Simulation summary

Q: What does r2SCAN meta-GGA give for MoTa2Ti [Immm, No. 71]?
A: The density of states within about 0.4 eV of the Fermi level is 1.100 states/eV per atom.